[GGA-PBE] CaMnSb2 in I4/mmm (remark: not the ground state): net spin moment = 0.9 Bohr magnetons per atom
[vdW-DF-cx] orthorhombic Co-Pt-Ni compound CoPtNi in Imm2, No. 44, uniaxial strain ∥ [100]: -0.75%: net spin moment = 0.9 Bohr magnetons per atom
[GGA-PBE] CaCu5-type Ni5La: net spin moment = 0.2 Bohr magnetons per atom
[GGA-PBEsol] monoclinic VRu2NiSi4 (vanadium ruthenium nickel silicide) in Pm, No. 6, same cell size and shape as HfRu2NiSi4: net spin moment = 0.1 Bohr magnetons per atom
[r²SCAN] tetragonal Cu-Co compound CuCo7 in P4/mmm, No. 123: net spin moment = 1.6 Bohr magnetons per atom
[GGA-PBEsol] Pb2BiVO6 in P4/mmm, at 12 GPa (remark: not the ground state): net spin moment = 0.1 Bohr magnetons per atom
[PBE+U] triclinic Ba2NiSn2O7 (barium nickel tin oxide) in P1, No. 1: net spin moment = 0.2 Bohr magnetons per atom
[GGA-PBE] WMoCo6 in P-6m2, at 2.5 GPa: net spin moment = 0.2 Bohr magnetons per atom
[GGA-PBEsol] trigonal ZrVN2 (zirconium vanadium nitride) in P-3m1, No. 164: net spin moment = 0.0 Bohr magnetons per atom
[r²SCAN] orthorhombic Ba2CoGaO5 (barium cobalt gallium oxide) in Ima2, No. 46: net spin moment = 0.4 Bohr magnetons per atom
[HSE06] rhombohedral TiBiFe2O6 (titanium bismuth iron oxide) in R3, No. 146: net spin moment = 0.1 Bohr magnetons per atom
[PBE+U] tetragonal Gd-Pt-Cd compound Gd2Pt2Cd in P4/mbm, No. 127: net spin moment = 3.0 Bohr magnetons per atom
[r²SCAN] rhombohedral K2Mn3ZrF12 (potassium manganese zirconium fluoride) in R-3m, No. 166: net spin moment = 0.3 Bohr magnetons per atom
[GGA-PBE] FeI3O9 in P63, +1.6% uniaxial strain along [0001] (remark: not the ground state; doubtful): net spin moment = 0.4 Bohr magnetons per atom
[GGA-PBE] tetragonal ZrVSe4 (zirconium vanadium selenide) in P4/mmm, No. 123: net spin moment = 0.3 Bohr magnetons per atom
[LDA] MnRhLi2 in Fm-3m, at 3 GPa: net spin moment = 1.1 Bohr magnetons per atom
[r²SCAN] tetragonal Ru-Co compound RuCo2 in I4/mcm, No. 140: net spin moment = 1.4 Bohr magnetons per atom
[GGA-PBEsol] Fe2CoPt in P-6m2: net spin moment = 1.8 Bohr magnetons per atom
[GGA-PBEsol] orthorhombic Mn-Co-Ni compound MnCoNi2 in Pmmm, No. 47, uniaxial strain ∥ [100]: -3%: net spin moment = 0.0 Bohr magnetons per atom
[RPBE] MnS2 in Pnnm: net spin moment = 0.0 Bohr magnetons per atom
[GGA-PBE] rhombohedral Sc2BiFeO6 (scandium bismuth iron oxide) in R3, No. 146: net spin moment = 0.5 Bohr magnetons per atom
[GGA-PBEsol] orthorhombic V2NbMoO8 (vanadium niobium molybdenum oxide) in Cmmm, No. 65, uniaxial strain ∥ [001]: -0.8%: net spin moment = 0.3 Bohr magnetons per atom
[revPBE] cubic VS2 (vanadium sulfide) in Pa-3, No. 205, (001) biaxial strain, ε = +1%: net spin moment = 0.5 Bohr magnetons per atom
[GGA-PBE] orthorhombic V17MnGa2Ge4 (vanadium manganese gallium germanide) in Pmm2, No. 25: net spin moment = 0.0 Bohr magnetons per atom